Computed values

PdAl2O4 (P2/m) by r2SCAN meta-GGA -> computed bandgap energy 0.00 eV